First-principles data

Calculations on Cu2NiSr (space group R3m) with HSE06 hybrid DFT (remark: doubtful: it includes the strain energy of another functional's geometry) yield a formation energy of 0.0 eV atom⁻¹.
With HSE06 hybrid DFT, we obtain for Ru3Nb (space group P6_3/mmc) a formation energy of -0.2 eV atom⁻¹.